[r2SCAN+rVV10] InGa3B4O12 in C2/c: net moment = 0.0 μB per atom
[r²SCAN] Rh3CsO6 in Cm (remark: the magnetic order is undecided): net moment = 0.0 μB per atom
[r2SCAN+rVV10] Al8Ag6S15 in F23: net moment = 0.0 μB per atom
[r2SCAN+rVV10] Cd7Hg7GdLiTe8Se8 in Pm (remark: the magnetic order is undecided): net moment = 0.2 μB per atom
[r²SCAN] Sn2InBiO8 in Immm: net moment = 0.0 μB per atom
[r²SCAN] Al4CuBiAg2O12 in Pmmm: net moment = 0.0 μB per atom
[r²SCAN] Cd3Te2S in P3m1: net moment = 0.0 μB per atom
[r²SCAN] MoCa3O6 in R-3c: net moment = 0.0 μB per atom
[r²SCAN] Pd4Zr3Ge2Si2 in Immm: net moment = 0.0 μB per atom
[r2SCAN+rVV10] LiIn2S3Cl in P4332: net moment = 0.0 μB per atom
[r2SCAN+rVV10] ZnGa2GeAs4 in I-4: net moment = 0.0 μB per atom
[r2SCAN+rVV10] Ba8As2Se5 in I4/mmm: net moment = 0.0 μB per atom
[r²SCAN] ZnGeB2O6 in R-3: net moment = 0.0 μB per atom
[r²SCAN] Cu8Ni5Te2 in Amm2 (remark: the magnetic order is undecided): net moment = 0.0 μB per atom
[r2SCANh] Ga16PdCu15Se16S15I in P1: net moment = 0.0 μB per atom
[r2SCANh] WNb7IrTi7La8O48 in P1: net moment = 0.0 μB per atom
[HSEsol] Mg31GeTe24S8 in Cmm2: net moment = 0.0 μB per atom
[r2SCAN+U] Nb7Cu3O19 in R-3c: net moment = 0.0 μB per atom
[r2SCANh] TiCuLaBaO6 in P4/mmm: net moment = 0.0 μB per atom
[r²SCAN] Mn6LiSi6 in P6/mmm: net moment = 1.0 μB per atom
[r2SCAN+rVV10] AlGa2Se2S2 in Pnnm: net moment = 0.0 μB per atom
[r²SCAN] Zr6SiSb2 in Immm: net moment = 0.0 μB per atom
[HSE06] Hf2Ba3O7 in I4/mmm: net moment = 0.0 μB per atom
[r²SCAN] MgZr12Al3 in P-6m2: net moment = 0.0 μB per atom
[r²SCAN] Al8Fe5 in I4/m: net moment = 0.0 μB per atom
[optB86b-vdW] Ga3Re2 in I4/mmm: net moment = 0.0 μB per atom
[r²SCAN] Li17In21O40 in P1: net moment = 0.0 μB per atom
[r²SCAN] Sc2NiSi6 in Cmmm: net moment = 0.0 μB per atom
[r²SCAN] Co2Fe4LaK in Amm2 (remark: the magnetic order is undecided): net moment = 1.7 μB per atom
[r²SCAN] tetragonal gamma-lithium aluminum oxide: net moment = 0.0 μB per atom
[HSEsol] Zn30OTe24S5 in P1: net moment = 0.0 μB per atom
[r²SCAN] Bi2Ti2O7 in Cc: net moment = 0.0 μB per atom